With r2SCAN, we obtain for Au3AlSn (No. 12) an electronic density of states at the Fermi level N(EF) of 0.36 per eV per atom.

With r2SCAN, we obtain for Hf2MnZn (No. 123) an electronic density of states at the Fermi level N(EF) of 0.73 per eV per atom.

Calculations on VMn6Ga3 (No. 11) with r2SCAN yield an electronic density of states at the Fermi level N(EF) of 0.52 per eV per atom.

With r2SCAN+rVV10, we obtain for Na4Ag3Br8 (No. 12) an electronic density of states at the Fermi level N(EF) of 0.43 per eV per atom.

With r2SCAN, we obtain for Mg2ZrPt (No. 63) an electronic density of states at the Fermi level N(EF) of 0.56 per eV per atom.

Calculations on Ni2CrSe4 (No. 74) with r2SCAN yield an electronic density of states at the Fermi level N(EF) of 0.40 per eV per atom.

Calculations on RuRh6Zn (P4/mmm) with r2SCAN yield an electronic density of states at the Fermi level N(EF) of 0.91 per eV per atom.

With r2SCAN, we obtain for YSc2HfP4 (No. 10) an electronic density of states at the Fermi level N(EF) of 0.20 per eV per atom.

With r2SCAN, we obtain for Hf2Ir6B (No. 225) an electronic density of states at the Fermi level N(EF) of 0.34 per eV per atom.

Calculations on Ni14AlAs (No. 123) with r2SCAN yield an electronic density of states at the Fermi level N(EF) of 1.19 per eV per atom.

With r2SCAN, we obtain for KCuAm2S4 (No. 63) an electronic density of states at the Fermi level N(EF) of 0.60 per eV per atom.

With r2SCAN, we obtain for CaAgAu2Zn4 (No. 166) an electronic density of states at the Fermi level N(EF) of 0.30 per eV per atom.

Calculations on Ba3Ga2Pb2 (No. 71) with r2SCAN yield an electronic density of states at the Fermi level N(EF) of 0.32 per eV per atom.

Calculations on SrRhGa (Pnma) with r2SCAN yield an electronic density of states at the Fermi level N(EF) of 0.42 per eV per atom.

Calculations on WPd12In3 (No. 123) with r2SCAN yield an electronic density of states at the Fermi level N(EF) of 0.39 per eV per atom.

Calculations on La2Zr3Zn2 (No. 160) with r2SCAN yield an electronic density of states at the Fermi level N(EF) of 0.64 per eV per atom.

Calculations on PaHTeBr (R3m) with r2SCAN+rVV10 yield an electronic density of states at the Fermi level N(EF) of 0.55 per eV per atom.

With r2SCAN, we obtain for VW5Mo4 (No. 123) an electronic density of states at the Fermi level N(EF) of 0.45 per eV per atom.

Calculations on Ti2Ni9Si (No. 123) with r2SCAN yield an electronic density of states at the Fermi level N(EF) of 0.17 per eV per atom.

With r2SCAN, we obtain for SrScPt2Zn (No. 119) an electronic density of states at the Fermi level N(EF) of 0.43 per eV per atom.

With r2SCAN, we obtain for ScHfS3 (No. 188) an electronic density of states at the Fermi level N(EF) of 0.21 per eV per atom.

Calculations on EuMn2P2 (No. 164) with r2SCAN yield an electronic density of states at the Fermi level N(EF) of 0.43 per eV per atom.

With r2SCAN, we obtain for La2ZnSi (No. 225) an electronic density of states at the Fermi level N(EF) of 0.56 per eV per atom.

Calculations on Zr5Co3 (No. 193) with r2SCAN yield an electronic density of states at the Fermi level N(EF) of 0.79 per eV per atom.